First-principles data

r2SCAN+rVV10 predicts that NaGeVSe3 in P21/m has a m*e (∥ layers) of 5.6 m_e, an electron density-of-states effective mass of 5.2 m_e, an effective density of states in the conduction band at 300 K of 3e+20 cm^-3, a spacing of the two lowest conduction bands in the spin channel of the CBM of 0.00 eV, a ΔE from CBM to opposite-spin CBM of 0.76 eV and an effective mass (holes) of 0.67 m_e. r2SCAN+rVV10 predicts that CuScCl4 in C2/c has a m*e (∥ layers) of 1.9 m_e, an electron density-of-states effective mass of 2.7 m_e, an effective density of states in the conduction band at 300 K of 1.1e+20 cm^-3, an energy distance from the lowest conduction band to the next of 0.00 eV, an effective mass (holes) of 4.6 m_e and an in-plane effective mass of holes of 3.4 m_e. r2SCAN+U+rVV10 predicts that V3SBr4Cl3 in Cm has a m*e (∥ layers) of 47 m_e, an electron density-of-states effective mass of 10 m_e, an effective density of states in the conduction band at 300 K of 7.9e+20 cm^-3, a spacing of the two lowest conduction bands in the spin channel of the CBM of 0.01 eV, an effective mass (holes) of 8.3 m_e and an in-plane effective mass of holes of 17 m_e. r2SCAN+rVV10 predicts that MgHgCl4 in C2/m has a m*e (∥ layers) of 0.41 m_e, an electron density-of-states effective mass of 0.48 m_e, an effective density of states in the conduction band at 300 K of 8.3e+18 cm^-3, an energy distance from the lowest conduction band to the next of 3.41 eV, an effective mass (holes) of 1.9 m_e and an in-plane effective mass of holes of 1.6 m_e. r2SCAN+rVV10 predicts that C10H10AgClN4O4S in P21212 has a m*e (∥ layers) of 4.3 m_e, an electron density-of-states effective mass of 12 m_e, an effective density of states in the conduction band at 300 K of 1.1e+21 cm^-3, an energy distance from the lowest conduction band to the next of 0.00 eV, an effective mass (holes) of 13 m_e and an in-plane effective mass of holes of 9.7 m_e. r2SCAN+U+rVV10 predicts that NiF3 in P2/m has a m*e (∥ layers) of 4.1 m_e, an electron density-of-states effective mass of 7.3 m_e, an effective density of states in the conduction band at 300 K of 5e+20 cm^-3, a spacing of the two lowest conduction bands in the spin channel of the CBM of 1.59 eV, a ΔE from CBM to opposite-spin CBM of 0.01 eV and an effective mass (holes) of 7.6 m_e. r2SCAN+rVV10 gives C4H14I6N2Pb in P21/c a m*e (∥ layers) of 0.33 m_e, an electron density-of-states effective mass of 0.97 m_e, an effective density of states in the conduction band at 300 K of 2.4e+19 cm^-3, an energy distance from the lowest conduction band to the next of 0.02 eV, an effective mass (holes) of 0.79 m_e and an in-plane effective mass of holes of 0.60 m_e. r2SCAN+rVV10 gives IrTeI in P21/m a m*e (∥ layers) of 0.36 m_e, an electron density-of-states effective mass of 0.74 m_e, an effective density of states in the conduction band at 300 K of 1.6e+19 cm^-3, an energy distance from the lowest conduction band to the next of 0.68 eV, an effective mass (holes) of 0.83 m_e and an in-plane effective mass of holes of 0.66 m_e. r2SCAN+rVV10 predicts that (NH4)2ZnF4 in P21/c has a m*e (∥ layers) of 0.51 m_e, an electron density-of-states effective mass of 0.50 m_e, an effective density of states in the conduction band at 300 K of 9e+18 cm^-3, an energy distance from the lowest conduction band to the next of 2.87 eV, an effective mass (holes) of 1.3 m_e and an in-plane effective mass of holes of 0.88 m_e. r2SCAN+rVV10 predicts that Pb2(HF2)F3 in Cmcm has a m*e (∥ layers) of 0.72 m_e, an electron density-of-states effective mass of 1.0 m_e, an effective density of states in the conduction band at 300 K of 2.6e+19 cm^-3, an energy distance from the lowest conduction band to the next of 0.79 eV, an effective mass (holes) of 1.8 m_e and an in-plane effective mass of holes of 1.4 m_e. r2SCAN+rVV10 predicts that InSn2SbSe5 in Cmc21 has a m*e (∥ layers) of 0.25 m_e, an electron density-of-states effective mass of 0.39 m_e, an effective density of states in the conduction band at 300 K of 6.2e+18 cm^-3, an energy distance from the lowest conduction band to the next of 0.46 eV, an effective mass (holes) of 0.77 m_e and an in-plane effective mass of holes of 0.72 m_e. r2SCAN+rVV10 gives SiS in Cmc21 a m*e (∥ layers) of 0.22 m_e, an electron density-of-states effective mass of 0.57 m_e, an effective density of states in the conduction band at 300 K of 1.1e+19 cm^-3, an energy distance from the lowest conduction band to the next of 1.71 eV, an effective mass (holes) of 0.46 m_e and an in-plane effective mass of holes of 0.36 m_e. r2SCAN+rVV10 predicts that Li3(TeO3)(OH) in P21/m has a m*e (∥ layers) of 1.8 m_e, an electron density-of-states effective mass of 2.5 m_e, an effective density of states in the conduction band at 300 K of 9.8e+19 cm^-3, an energy distance from the lowest conduction band to the next of 0.20 eV, an effective mass (holes) of 2.9 m_e and an in-plane effective mass of holes of 4.5 m_e. r2SCAN+rVV10 predicts that HfNBr in Pmmn has a m*e (∥ layers) of 0.35 m_e, an electron density-of-states effective mass of 1.4 m_e, an effective density of states in the conduction band at 300 K of 4.3e+19 cm^-3, an energy distance from the lowest conduction band to the next of 1.02 eV, an effective mass (holes) of 0.64 m_e and an in-plane effective mass of holes of 0.43 m_e. r2SCAN+rVV10 predicts that C14H11CsO4 in C2/c has a m*e (∥ layers) of 7.3 m_e, an electron density-of-states effective mass of 6.8 m_e, an effective density of states in the conduction band at 300 K of 4.4e+20 cm^-3, an energy distance from the lowest conduction band to the next of 0.00 eV, an effective mass (holes) of 6.1 m_e and an in-plane effective mass of holes of 4.6 m_e. r2SCAN+rVV10 predicts that YSeBr in Pmmn has a m*e (∥ layers) of 0.96 m_e, an electron density-of-states effective mass of 2.0 m_e, an effective density of states in the conduction band at 300 K of 7e+19 cm^-3, an energy distance from the lowest conduction band to the next of 0.00 eV, an effective mass (holes) of 0.82 m_e and an in-plane effective mass of holes of 0.55 m_e. r2SCAN+rVV10 gives GaSeCl in Pnnm a m*e (∥ layers) of 0.27 m_e, an electron density-of-states effective mass of 0.34 m_e, an effective density of states in the conduction band at 300 K of 4.9e+18 cm^-3, an energy distance from the lowest conduction band to the next of 0.37 eV, an effective mass (holes) of 2.3 m_e and an in-plane effective mass of holes of 3.6 m_e. r2SCAN+rVV10 predicts that NaReCl6 in C2/m has a m*e (∥ layers) of 7.4 m_e, an electron density-of-states effective mass of 9.8 m_e, an effective density of states in the conduction band at 300 K of 7.6e+20 cm^-3, a spacing of the two lowest conduction bands in the spin channel of the CBM of 0.70 eV, an effective mass (holes) of 5.9 m_e and an in-plane effective mass of holes of 5.2 m_e. r2SCAN+rVV10 predicts that CuPtCl6 in C2/m has a m*e (∥ layers) of 17 m_e, an electron density-of-states effective mass of 14 m_e, an effective density of states in the conduction band at 300 K of 1.4e+21 cm^-3, a spacing of the two lowest conduction bands in the spin channel of the CBM of 0.66 eV, an effective mass (holes) of 1.5 m_e and an in-plane effective mass of holes of 1.0 m_e. r2SCAN+rVV10 predicts that PbMgI4 in C2/m has a m*e (∥ layers) of 0.32 m_e, an electron density-of-states effective mass of 1.3 m_e, an effective density of states in the conduction band at 300 K of 3.9e+19 cm^-3, an energy distance from the lowest conduction band to the next of 0.57 eV, an effective mass (holes) of 0.79 m_e and an in-plane effective mass of holes of 0.66 m_e. r²SCAN predicts that PdF2 in Pbca has a m*e (∥ layers) of 3.9 m_e, an electron density-of-states effective mass of 7.8 m_e, an effective density of states in the conduction band at 300 K of 5.5e+20 cm^-3, an energy distance from the lowest conduction band to the next of 0.00 eV, an effective mass (holes) of 4.0 m_e and an in-plane effective mass of holes of 4.2 m_e. r2SCAN+rVV10 predicts that CaMgCl4 in P2/m has a m*e (∥ layers) of 0.53 m_e, an electron density-of-states effective mass of 0.62 m_e, an effective density of states in the conduction band at 300 K of 1.2e+19 cm^-3, an energy distance from the lowest conduction band to the next of 0.50 eV, an effective mass (holes) of 1.6 m_e and an in-plane effective mass of holes of 4.4 m_e. r2SCAN+rVV10 predicts that C16H8Cl2N6NiO4 in P-1 has a m*e (∥ layers) of 4.5 m_e, an electron density-of-states effective mass of 4.7 m_e, an effective density of states in the conduction band at 300 K of 2.6e+20 cm^-3, a spacing of the two lowest conduction bands in the spin channel of the CBM of 1.33 eV, a ΔE from CBM to opposite-spin CBM of 0.00 eV and an effective mass (holes) of 12 m_e. r2SCAN+rVV10 predicts that PbNp2Br8 in C2/m has a m*e (∥ layers) of 9.8 m_e, an electron density-of-states effective mass of 5.9 m_e, an effective density of states in the conduction band at 300 K of 3.6e+20 cm^-3, a spacing of the two lowest conduction bands in the spin channel of the CBM of 0.00 eV, a ΔE from CBM to opposite-spin CBM of 0.55 eV and an effective mass (holes) of 8.0 m_e. r2SCAN+rVV10 predicts that Er(IO3)3·2H2O in P-1 has a m*e (∥ layers) of 2.9 m_e, an electron density-of-states effective mass of 4.9 m_e, an effective density of states in the conduction band at 300 K of 2.8e+20 cm^-3, an energy distance from the lowest conduction band to the next of 0.22 eV, an effective mass (holes) of 7.4 m_e and an in-plane effective mass of holes of 7.8 m_e. r2SCAN+rVV10 gives C7H7ClCuN in P21/c a m*e (∥ layers) of 10 m_e, an electron density-of-states effective mass of 12 m_e, an effective density of states in the conduction band at 300 K of 1.1e+21 cm^-3, an energy distance from the lowest conduction band to the next of 0.00 eV, an effective mass (holes) of 8.3 m_e and an in-plane effective mass of holes of 6.4 m_e. r2SCAN+rVV10 gives C10H11CoNO8 in P21 a m*e (∥ layers) of 24 m_e, an electron density-of-states effective mass of 14 m_e, an effective density of states in the conduction band at 300 K of 1.3e+21 cm^-3, a spacing of the two lowest conduction bands in the spin channel of the CBM of 0.10 eV, an effective mass (holes) of 18 m_e and an in-plane effective mass of holes of 12 m_e. r2SCAN+rVV10 predicts that RhTe2Br in C2/m has a m*e (∥ layers) of 0.64 m_e, an electron density-of-states effective mass of 1.7 m_e, an effective density of states in the conduction band at 300 K of 5.5e+19 cm^-3, an energy distance from the lowest conduction band to the next of 0.76 eV, an effective mass (holes) of 0.49 m_e and an in-plane effective mass of holes of 0.57 m_e. r2SCAN+rVV10 predicts that AlTaS4 in P2/m has a m*e (∥ layers) of 0.19 m_e, an electron density-of-states effective mass of 0.52 m_e, an effective density of states in the conduction band at 300 K of 9.3e+18 cm^-3, an energy distance from the lowest conduction band to the next of 1.56 eV, an effective mass (holes) of 0.51 m_e and an in-plane effective mass of holes of 0.38 m_e. r2SCAN+rVV10 predicts that C2H7GdO8S in P-1 has a m*e (∥ layers) of 45 m_e, an electron density-of-states effective mass of 18 m_e, an effective density of states in the conduction band at 300 K of 1.9e+21 cm^-3, a spacing of the two lowest conduction bands in the spin channel of the CBM of 0.00 eV, a ΔE from CBM to opposite-spin CBM of 0.68 eV and an effective mass (holes) of 24 m_e. r2SCAN+rVV10 predicts that SbAsSe3 in P21/m has a m*e (∥ layers) of 0.45 m_e, an electron density-of-states effective mass of 0.35 m_e, an effective density of states in the conduction band at 300 K of 5.1e+18 cm^-3, an energy distance from the lowest conduction band to the next of 0.37 eV, an effective mass (holes) of 0.61 m_e and an in-plane effective mass of holes of 0.48 m_e. r2SCAN+U+rVV10 predicts that Mn(AsF6)2 in P-1 has a m*e (∥ layers) of 0.83 m_e, an electron density-of-states effective mass of 0.85 m_e, an effective density of states in the conduction band at 300 K of 2e+19 cm^-3, a spacing of the two lowest conduction bands in the spin channel of the CBM of 0.87 eV, a valence-band density-of-states effective mass of 22 m_e and an effective density of states at the valence band edge at 300 K of 2.5e+21 cm^-3.